DFT results

Task: estimate the G0W0 from r2SCAN result for hexagonal zirconium chloride ZrCl₂ (P6₃/mmc).
Answer: electron energy at the onset of rapid impact ionization from G0W0 3.7 eV, one-shot GW band gap adopted for the impact-ionization rate calculation 1.52 eV, hole energy at the onset of rapid impact ionization from G₀W₀ 6.2 eV and one-shot GW lifetime of electrons 15 eV above the bottom of the conduction band 0.51 fs

Task: estimate the G0W0 from r2SCAN result for monoclinic ordered FeSe₁.₅S₀.₅ (P2₁).
Answer: electron energy at the onset of rapid impact ionization from G0W0 2.2 eV, one-shot GW band gap adopted for the impact-ionization rate calculation 0.95 eV, hole energy at the onset of rapid impact ionization from G₀W₀ 2.8 eV and one-shot GW lifetime of electrons 15 eV above the bottom of the conduction band 0.51 fs